Computed values

compound, symmetry, case, method, remark, result
zinc-blende GaP, F-43m, "Si on Ga's site, charge +1", r2SCAN, "such values missed their lab check, which had only other elements", "initial-state P 2p core-level binding-energy shift relative to the perfect crystal, averaged over 4 atoms 2.3 Å from the defect center 0.69 eV; initial-state Ga 2p core-level binding-energy shift relative to the perfect crystal, averaged over 11 atoms 3.9 Å from the defect center 0.37 eV"
indium phosphide (InP), -, "defect pair of a hydrogen interstitial and a vacancy on the indium sublattice, charge -2", r2SCAN, "such values missed their lab check, which had only other elements; one k-point can split like atoms by about 0.3 eV", "P 2p binding energy shift relative to defect-free bulk in the initial-state approximation (single atom 2.1 Å from the defect centre) -0.24 eV; initial-state P 2p core-level binding-energy shift relative to the perfect crystal, averaged over 3 atoms 2.5 Å from the defect center -1.00 eV; initial-state In 3d core-level binding-energy shift relative to the perfect crystal, averaged over 3 atoms 3.7 Å from the defect center -0.35 eV; initial-state In 3d core-level binding-energy shift relative to the perfect crystal, averaged over 6 atoms 4.1 Å from the defect center -0.61 eV; initial-state In 3d core-level binding-energy shift relative to the perfect crystal, averaged over 3 atoms 4.6 Å from the defect center -0.61 eV"